compound & system & method & remark & infrared intensity (per cell, field normal to the surface) [km/mol] \\
\hline
α-cristobalite SiO$_{2}$(101) surface with 4.9 single silanol groups per nm² & band of the rock of CH3 bonded to C (mixed with the O-C stretch of CH2 bonded to C and O; C-C stretch of CH3 bonded to C; the 2nd highest in wavenumber of 3 such; one mode per cell) at the reacting site after the step O-H* + Hf(OEt)4 → O-Hf(OEt)3* + EtOH, 1.6 nm² per periodic cell & rev-vdW-DF2 & not checked against measurements; the product may have lower forms & 10 \\